Calculations on a (0 0 1) slab of tetragonal tungsten silicide (Si-terminated, with W beneath) with r2SCAN yield a work function Φ of 4.60 eV. As measured, WSi2 (I4/mmm) has a work function of 4.7 eV (approximate mid-value of reported values).
With r2SCAN+rVV10, we obtain for Sc$_2$S$_3$ (scandium sesquisulfide) [R-3m] a monolayer EA of 5.04 eV, a layer thickness z$_{max}$ − z$_{min}$ from atomic coordinates of 5.84 angstrom, a strain ε of the layer when freed from the bulk of 0.0 %, a bulk layer spacing d of 9.41 angstrom and a min. interlayer contact length of 3.58 angstrom.
Calculations on substitutional oxygen on the arsenic site in ordered GaAs$_{0.875}$P$_{0.125}$ [F-43m] (Wyckoff site 4a, x = 0, y = 0, z = 0) with r2SCAN with HSE06 band edges (remark: further charges may be stable) yield an unpaired-electron count n$_{unp}$ at a net charge of +1 of 0.00 and an unpaired-electron count n$_{unp}$ at a net charge of 0 of 1.
Calculations on substitutional oxygen on the sulfur site adjacent to a tungsten vacancy in 2H-tungsten disulphide with r2SCAN yield a lowest energy found at a separation of 3.96 Å relative to the nearest-neighbor pair (charge state 0) of 0.37 eV, a lowest energy found at a separation of 4.6 Å relative to the nearest-neighbor pair (charge state 0) of 0.34 eV and a lowest energy found at a separation of 5.06 Å relative to the nearest-neighbor pair (charge state 0) of 0.12 eV.
Calculations on a (1 1 -1) slab of two-layer pseudowollastonite (monocalcium silicate) (Ca-terminated, with O, SiO, O and Ca beneath, from the bulk band edges) with r2SCAN yield an ionization energy of 7.10 eV.
With r2SCAN+rVV10 with HSE06 band edges, we obtain for substitutional oxygen on the arsenic site in Ca$_4$As$_3$ [Pbam] (Wyckoff site 4g, x = 0.14, y = 0.86, z = 0, growth conditions minimizing the defect's E$_{form}$) (remark: further charges may be stable) a defect formation energy with E$_F$ halfway between the VBM and CBM of 1.97 eV.
With HSE06, we obtain for Tm on Cd's site in CdGeAsP [Cc] (remark: further charges may be stable; 4f levels left out) an E(+1/0) - E$_{VBM}$ of 1.03 eV and an E$_{CBM}$ - E(+1/0) of 0.00 eV.
With r2SCAN+rVV10, we obtain for C$_{12}$H$_{10}$Mn$_2$N$_4$O$_{10}$ [P2$_1$/c] a layer thickness z$_{max}$ − z$_{min}$ from atomic coordinates of 8.15 angstrom, a bulk layer spacing d of 6.29 angstrom and a min. interlayer contact length of 1.78 angstrom.
With r2SCAN+rVV10 with HSE06 band edges, we obtain for interstitial Bi in BiIn3S4 [Cc] (remark: further charges may be stable) an E$_{ZPL}$ (electron capture, initial charge +2) of 0.68 eV, a Franck-Condon shift d$_{FC}$ for capture of an electron by a center of charge +2 of 0.21 eV, a mean phonon energy ħω for electron capture at q = +2 of 16 meV, a Huang–Rhys factor S (lower bound, electron capture, q = +2) of 12.9, a classical electron capture barrier for charge state +2 of 0.27 eV and a luminescence peak if a centre of charge +2 captures an electron radiatively of 0.47 eV.
Calculations on a (0 1 0) slab of Y$_2$PdSi$_2$ [C2/m] (Y$_2$PdSi$_2$-terminated, with Y$_2$PdSi$_2$ beneath) with r2SCAN yield a surface energy γ of 1.69 J/m^2.
With r2SCAN+rVV10 with HSE06 band edges, we obtain for Pr vacancy in Rb3Pr3P4S16 [P-1] (site 2i at 0.25 0.47 1.0, in the growth that favours it most) (remark: further charges may be stable) a defect formation energy with E$_F$ halfway between the VBM and CBM of 1.11 eV.
With r2SCAN, we obtain for a (1 0 0) slab of ErIrGe$_2$ [Immm] (ErIrGe$_2$-terminated, with ErIrGe$_2$ beneath) a mean of the two principal surface stresses (tension positive) of 1.7 N/m.
Calculations on an interstitial hydrogen atom in Sr$_2$GaGeN [P2$_1$/m] with r2SCAN with HSE06 band edges yield an E(+1/−1) - E$_{VBM}$ of 0.34 eV and an E$_{CBM}$ - E(+1/−1) of 0.16 eV.
Calculations on substitutional promethium on the magnesium site in ordered MgSiAs$_{0.5}$P$_{1.5}$ [C2] with HSE06 (remark: 4f levels left out) yield an E(+1/0) - E$_{VBM}$ of 1.89 eV and an E$_{CBM}$ - E(+1/0) of 0.04 eV.
With HSE06, we obtain for substitutional carbon on the oxygen site adjacent to substitutional indium on the hafnium site in baddeleyite-type hafnium dioxide (remark: the host may rearrange around C_O–In_Hf(+2)) an E(+3/+2) - E$_{VBM}$ of 2.83 eV, an E$_{CBM}$ - E(+3/+2) of 2.85 eV, an E(+2/0) - E$_{VBM}$ of 3.11 eV and an E$_{CBM}$ - E(+2/0) of 2.57 eV.
Calculations on substitutional lanthanum on the calcium site in Ca$_2$Pt$_3$O$_8$ [R-3m] with r2SCAN with HSE06 band edges (remark: further charges may be stable) yield a free-to-bound emission linewidth at 300 K (hole capture in charge state 0) of 0.57 eV.
Calculations on a (0 1 0) slab of Ta$_3$VO$_8$ [Cm] (terminated by half a layer of Ta$_3$VO$_8$, with Ta$_3$VO$_8$ beneath) with r2SCAN yield a work function Φ of 3.65 eV.
Calculations on the (10-10) surface of MnNb3S6 [P6322] (ending in half a plane of Nb2S4 over MnNb2S4) with r2SCAN yield a mean of the two principal surface stresses (tension positive) of 0.0 N/m.
Calculations on the (001) surface of Li2LaTa2O7 [I4/mmm] (ending in half a plane of Li over O) with r2SCAN yield a work function Φ of 1.11 eV.
With r2SCAN, we obtain for a random alloy of ScAgAu3 [I4/m] an enthalpy of formation of -0.52 eV/atom.
With r2SCAN, we obtain for a (1 0 0) slab of Ba$_3$V$_4$O$_{13}$ [C2/c] (Ba-terminated, with 2 O beneath) a surface energy γ of 0.40 J/m^2.
Calculations on the (10-1) surface of Na3GaF6 [P21/c] (ending in F over F) with r2SCAN yield a surface energy γ of 0.60 J/m^2.
Calculations on a silicon interstitial in orthorhombic dibarium silicate with r2SCAN with HSE06 band edges (remark: further charges may be stable) yield an unpaired-electron count n$_{unp}$ at a net charge of +4 of 0.00, an unpaired-electron count n$_{unp}$ at a net charge of +2 of 0.00, an unpaired-electron count n$_{unp}$ at a net charge of +1 of 1, an unpaired-electron count n$_{unp}$ at a net charge of -1 of 1 and an unpaired-electron count n$_{unp}$ at a net charge of -2 of 0.00.
Calculations on a dilute Hf solute in Ag [Fm-3m] with r2SCAN (remark: it replaces Ag) yield a solution energy E$_{sol}$ (elemental solute reference) of 0.56 eV, an enthalpy of dissolution per solute atom at saturation of 0.78 eV, a misfit volume ΔV of 3.4 Å³ per solute atom and a strongest solute–vacancy binding energy among neighboring sites of -0.12 eV.